Task: estimate the HSE12s result for Ir4SeO7 (R-3, No. 148) (near pair) (remark: doubtful: it includes the strain energy of another functional's geometry).
Answer: E_int of the pair (< 0 for attraction) -0.500 eV

Task: estimate the HSEsol result for Sc6Al2PO11 (P1, No. 1) (near pair) (remark: doubtful: it includes the strain energy of another functional's geometry).
Answer: E_int of the pair (< 0 for attraction) -3.744 eV

Q: What does r2SCAN+rVV10 give for Mg4NiB15 (Cm) (middle pair) (remark: doubtful)?
A: The E_int of the pair (< 0 for attraction) is -0.295 eV.

Q: What does HSE03 give for V4SO7 (Imm2, No. 44) (near pair) (remark: doubtful: it includes the strain energy of another functional's geometry)?
A: The E_int of the pair (< 0 for attraction) is 0.948 eV.

Q: What does TPSSh give for InAlGa6Sb8 (Fmm2, No. 42) (dopants on mutually distant sites) (remark: doubtful: it includes the strain energy of another functional's geometry)?
A: The E_int of the pair (< 0 for attraction) is -0.001 eV.

Task: estimate the r²SCAN result for Ga2Al10SiAs5Sb6 (Cm, No. 8) (near pair) (remark: doubtful: the reference from which the result counts may be unsound).
Answer: E_int of the pair (< 0 for attraction) -0.046 eV

Task: estimate the PET-OMat-S (machine-learned potential) result for K8Au2TeCl5 (Cmmm, No. 65) (dopants on mutually distant sites).
Answer: E_int of the pair (< 0 for attraction) 0.745 eV

Q: What does PBEsol give for Fe8Al7Pt (Cmmm, No. 65) (intermediate pair) (remark: doubtful: the cells may differ in a second way, such as a distortion that only some of them made, so their differences needn't come from the stated change)?
A: The E_int of the pair (< 0 for attraction) is 0.084 eV.

Q: What does vdW-DF2 give for Ti6Zn5CoN2 (Cm, No. 8) (near pair) (remark: doubtful: it includes the strain energy of another functional's geometry)?
A: The E_int of the pair (< 0 for attraction) is -0.272 eV.

Q: What does HSE12s give for Ba6Cu3Al2Ga19 (C2, No. 5) (intermediate pair) (remark: doubtful: it includes the strain energy of another functional's geometry)?
A: The E_int of the pair (< 0 for attraction) is 0.006 eV.

Task: estimate the r²SCAN result for Cd25Fe2S27 (I4mm, No. 107) (intermediate pair) (remark: doubtful: the reference from which the result counts may be unsound).
Answer: E_int of the pair (< 0 for attraction) -0.173 eV

Task: estimate the LDA result for Ta4SbS7 (P-6m2, No. 187) (intermediate pair) (remark: doubtful: it includes the strain energy of another functional's geometry).
Answer: E_int of the pair (< 0 for attraction) 0.256 eV

Task: estimate the r2SCAN+rVV10 result for Mo4Cr2S4AsSe7 (Pm, No. 6) (near pair) (remark: doubtful: the cells may differ in a second way, such as a distortion that only some of them made, so their differences needn't come from the stated change).
Answer: E_int of the pair (< 0 for attraction) -0.471 eV

Q: What does HSE06 give for Ti7BiGa4N4 (P-6m2, No. 187) (intermediate pair) (remark: doubtful: it includes the strain energy of another functional's geometry)?
A: The E_int of the pair (< 0 for attraction) is -0.392 eV.

Task: estimate the HISS result for CoRh7Al8 (I4/mmm, No. 139) (near pair) (remark: doubtful: it includes the strain energy of another functional's geometry).
Answer: E_int of the pair (< 0 for attraction) -0.040 eV

Task: estimate the PET-MAD-S 1.6 (machine-learned potential) result for Y25Sb5Se18Cl2 (P1, No. 1) (dopants on mutually distant sites).
Answer: E_int of the pair (< 0 for attraction) -0.216 eV

Q: What does HSE06 give for Mn3Al9Ga (Cm, No. 8) (near pair) (remark: doubtful: it includes the strain energy of another functional's geometry)?
A: The E_int of the pair (< 0 for attraction) is -0.025 eV.

Q: What does PET-OMat-S (machine-learned potential) give for Ta4CdRh11 (P4/mmm, No. 123) (intermediate pair)?
A: The E_int of the pair (< 0 for attraction) is -0.017 eV.

Task: estimate the PET-OMat-S (machine-learned potential) result for MgGa5AlN2P5 (P1, No. 1) (dopants on mutually distant sites).
Answer: E_int of the pair (< 0 for attraction) -0.981 eV

Q: What does r2SCAN+SOC give for In2Ga13Al9N15P9 (Cm, No. 8) (intermediate pair) (remark: doubtful: it includes the strain energy of another functional's geometry)?
A: The E_int of the pair (< 0 for attraction) is -1.575 eV.

Q: What does HSE06 give for Cr15Sb (I41/amd) (far pair) (remark: doubtful: it includes the strain energy of another functional's geometry)?
A: The E_int of the pair (< 0 for attraction) is 0.428 eV.

Task: estimate the rSCAN result for Bi8Se5Cl (R-3m) (far pair) (remark: doubtful: it includes the strain energy of another functional's geometry).
Answer: E_int of the pair (< 0 for attraction) 0.245 eV

Task: estimate the OFR2 result for Hf9BiSi5 (Cmmm) (close pair) (remark: doubtful: it includes the strain energy of another functional's geometry).
Answer: E_int of the pair (< 0 for attraction) 0.117 eV

Task: estimate the MACE-MPA-0 (machine-learned potential) result for CdIn7P4As3Sb (P1, No. 1) (dopants on mutually distant sites) (remark: doubtful: the cells may differ in a second way, such as a distortion that only some of them made, so their differences needn't come from the stated change).
Answer: E_int of the pair (< 0 for attraction) 0.292 eV